Computed values

Task: estimate the MN12-SX result for KTlTeSe₄ (space group Cm, monoclinic) ((001)-plane biaxial strain: +1.6%).
Answer: computed band gap 1.55 eV

Task: estimate the GGA-PBEsol result for ZrCu₂Ni₂Ga (space group Imm2, orthorhombic) ((001)-plane biaxial strain: -1%) (remark: without LO-TO splitting).
Answer: highest phonon wavenumber at q = 0 (without LO–TO splitting) 381 cm^-1

Q: What does PET-OMAD-S+D3(BJ) (machine-learned potential) give for SbAsS₃ (space group Pmn2₁, orthorhombic)?
A: The lowest q = 0 optical phonon frequency ν_opt (minus sign if imaginary) is 17.62 cm^-1.

Q: What does DFT-LDA give for TiMoC (space group Pmn2₁, orthorhombic)?
A: The volume is 12.0 A^3/atom.

Task: estimate the vdW-DF-cx result for Na₃AgI₃Br (space group Pm-3m, cubic).
Answer: bulk modulus K 23 GPa

Q: What does PET-MAD-S 1.6 (machine-learned potential) give for LiC₂N₂Br (space group C2/m, monoclinic)?
A: The bulk modulus K is 20 GPa.

Q: What does CHGNet 0.3.0 (machine-learned potential) give for SnSi₃ (space group R-3m, rhombohedral) ((0001)-plane biaxial strain: +3%, cell clamped out of plane)?
A: The strain energy per atom is 15.04 meV atom⁻¹ and the average of the two in-plane principal stresses (tension taken as positive) is 3.620 GPa.

Task: estimate the PET-OMat-S (machine-learned potential) result for Ge₅C₃ (space group Cm, monoclinic) ((001)-plane biaxial strain: +1%).
Answer: volume 15.0 A^3/atom

Task: estimate the HSE12+SOC result for RbLi₂VO₄ (space group I-42m, tetragonal).
Answer: computed smallest valence-to-conduction band gap at the same k-point 5.951 eV

Q: What does DSH+SOC give for In2Al3N5 (space group R3m) (at 20 GPa)?
A: The computed smallest valence-to-conduction band gap at the same k-point is 2.811 eV.

Q: What does r²SCAN give for LaYPdCu (space group Amm2, orthorhombic)?
A: The density of states within about 0.2 eV of the Fermi energy is 0.743 states/eV per atom, the Fermi velocity averaged over the Fermi surface is 3.950 10⁵ m/s, the intraband plasma frequency ωp (isotropic average) is 3.850 eV and the direction-averaged ρλ is 15.16 10⁻¹⁶ Ω m².

Task: estimate the mBJ result for PbBiO₂F (space group P2₁/m, monoclinic) (uniaxially strained by +1.5% along [001]).
Answer: computed smallest valence-to-conduction band gap at the same k-point 3.290 eV

Q: What does r2SCAN+D3(BJ) give for RbScPH (space group P6₃mc, hexagonal)?
A: The computed band gap is 2.28 eV.

Q: What does r2SCAN+D3(BJ) give for Ca₂AgAlS₄ (space group I-42m, tetragonal)?
A: The hole effective mass (harmonic mean over directions) is 1.819 mₑ and the maximum phonon frequency at Γ (simulation cell) is 423.0 cm^-1.

Task: estimate the r²SCAN result for Pt₆InGe (space group I-42m, tetragonal).
Answer: formation energy -0.35 eV per atom

Task: estimate the GW (G₀W₀@r2SCAN) result for NaAg2GaCl6 (space group R3) (on the lattice of NaAg2InCl6).
Answer: computed smallest valence-to-conduction band gap at the same k-point 4.216 eV

Q: What does AM05 give for BaCuP (space group P6₃/mmc, hexagonal)?
A: The density of states within about 0.2 eV of the Fermi energy is 0.163 states/eV per atom.

Q: What does PET-MAD-S 1.6 (machine-learned potential) give for Rb₂NaInF₆ (space group I4/m, tetragonal) ((110)-plane biaxial strain: +2.4%) (remark: doubtful)?
A: The strain energy per atom is 4.955 meV atom⁻¹ and the average of the two in-plane principal stresses (tension taken as positive) is 1.903 GPa.

Q: What does PBEsol0 give for LaAlTa₂O₈ (space group Cmmm, orthorhombic)?
A: The computed smallest valence-to-conduction band gap at the same k-point is 4.994 eV.

Task: estimate the HSE result for NbMo4Si (space group Amm2).
Answer: computed band gap 0.00 eV

Q: What does GGA-PBEsol give for CuAu-type InGaP₂?
A: The phonon thermal conductivity perpendicular to the c-axis at 300 K is 58.63 W/(m·K) and the c-axis lattice thermal conductivity at 300 K is 50.83 W/(m·K).

Q: What does GGA-PBEsol give for B₄P₂AsSb (space group Pmm2, orthorhombic) (at 15 GPa)?
A: The volume is 12.3 A^3/atom.

Task: estimate the r²SCAN result for Cu2ZnPbS4 (space group I-42m).
Answer: volume 20.6 A^3/atom

Task: estimate the SevenNet-0+D3(BJ) (machine-learned potential) result for HfPtS₄ (space group P-3m1, trigonal) ((0001)-plane biaxial strain: -2%).
Answer: strain energy per atom 7.376 meV atom⁻¹ and average of the two in-plane principal stresses (tension taken as positive) -3.134 GPa